Va_Al^× (next to 6 Al, 4 Cu and 4 Ir) in Ru-Ir-Cu-Al compound Ru3IrCu2Al6 in No. 123 (48-atom cell, from the pure elements) was studied in PBEsol, where its formation energy equals 1.8 eV. Within r2SCAN, Va_Hg^× (next to 4 Se) in Hg2Cd2SSe3 in No. 6 (32-atom cell, from the pure elements) is found to have a formation energy of 2.4 eV. A neutral S-on-Te antisite (site 1 of 7) in W4STe7 in P3m1 (36-atom cell, from the pure elements) was studied in rVV10, where its formation energy equals -1.3 eV. Within rev-vdW-DF2, a neutral S interstitial in HfSSe in P3m1 (45-atom cell, from the pure elements) is found to have a formation energy of 1.0 eV. Within rVV10, Va_Te^× (site 2 of 8) in SnGeSb4Te8 in No. 6 (28-atom cell, from the pure elements) is found to have a formation energy of 1.5 eV. Within PET-OMAD-S (machine-learned potential), a neutral Sb-on-Al antisite (site 2 of 3) in GaAl5Sb6 in R3 (48-atom cell, from the pure elements) is found to have a formation energy of 1.0 eV. In_i^× in La-In-Sn compound La14InSn in No. 123 (32-atom cell, from the pure elements) was studied in PBEsol, where its formation energy equals 0.4 eV. Ta_Cr^× in Ta-Mo-Cr compound Ta4MoCr in No. 123 (24-atom cell, from the pure elements) was studied in r²SCAN+rVV10, where its formation energy equals 0.2 eV. Within r2SCAN, a neutral Ta-on-Nb antisite (next to 10 Co, 2 Cu, 3 Nb and 1 Ta) in TaNb3Co6Cu2 in Cm (36-atom cell, from the pure elements) is found to have a formation energy of -0.2 eV. Se_Pd^× in a sheet of Pd2Se3 (palladium selenide) (20-atom cell, Pd-rich) was studied in PET-OMat-S (machine-learned potential), where its formation energy equals 1.9 eV. C_i^× in Ca-Ir-Zn-Ga compound Ca2Ir3ZnGa4 in No. 115 (30-atom cell, from the pure elements) was studied in PBEsol, where its formation energy equals 1.6 eV. Within HSE06, Ni_Ge^× (4-fold site) in Ba2Pt4NiGe3 (barium platinum nickel germanide) in No. 115 (30-atom cell, from the pure elements) (remark: doubtful: it includes the strain energy of another functional's geometry) is found to have a formation energy of 1.6 eV. Within r2SCAN, H_i^× in Fe-Pd compound Fe2Pd7 in No. 69 (27-atom cell, Fe-rich) is found to have a formation energy of 0.2 eV. Within rev-vdW-DF2, Ca_In^× (6-fold site) in Ca-Pd-In compound CaPd6In6 in No. 12 (26-atom cell, from the pure elements) (remark: doubtful: it includes the strain energy of another functional's geometry) is found to have a formation energy of 0.0 eV. Va_C^× (next to 3 Sc and 3 Y) in Sc3YC2S2 in No. 156 (32-atom cell, from the pure elements) was studied in r²SCAN+rVV10, where its formation energy equals 1.8 eV. Within optB88-vdW, Va_Zn^× (site 2 of 3) in MgZn6O7 (magnesium zinc oxide) in No. 44 (28-atom cell, from the pure elements) (remark: doubtful: it includes the strain energy of another functional's geometry) is found to have a formation energy of 6.3 eV.